Calculated properties

DFT (PBEsol) run on gamma′-tetranickel nitride finished: net moment = 0.3 μB/atom
MS2 run on MnCoF4 (Cmmm) finished: net moment = 0.3 μB/atom
DFT (PBEsol) run on Fe2Ni (I4/mmm) finished: net moment = 1.9 μB/atom
PBE+U run on Eu6Hf3Zr2S16 (I4/mmm) finished: net moment = 1.6 μB/atom
DFT (PBE) run on ScRu3Fe3P4 (P-6m2) finished: net moment = 0.0 μB/atom
DFT (PBEsol) run on B2 NiAl (Pm-3m), on the lattice of RuAl finished: net moment = 0.0 μB/atom
hybrid DFT (HSE06) run on TiVO4 (I-4m2), (001) plane strained biaxially by +3.6% finished: net moment = 0.2 μB/atom
DFT (LDA) run on TaMnRuAl (F-43m), (001) plane strained biaxially by -1% finished: net moment = 0.2 μB/atom